[PBEsol] TaNb6Co6 (No. 166): density of states within about 0.4 eV of the Fermi level = 1.061 states/eV per atom, shear modulus (Hill average) = 108.2 GPa, Young's modulus (Hill average) = 281.3 GPa, elastic constant C11 = 401.6 GPa, elastic constant C12 = 135.4 GPa, elastic constant C13 = 158.8 GPa
[PET-OMAD-S (machine-learned potential)] Mg4TiPt5 (No. 123): formation energy = -0.84 eV per atom
[BLYP] Y3AlSe2 (No. 71): density of states within about 0.2 eV of the Fermi level = 0.240 states/eV per atom
[PBEsol] WRuB4 (No. 187): elastic constant C33 = 941.0 GPa, elastic constant C44 = 239.5 GPa, Poisson's ratio (Hill average) = 0.220, longitudinal speed of sound in a polycrystal = 7.815 km/s, transverse speed of sound in a polycrystal = 4.685 km/s, elastic Debye temperature = 739.5 K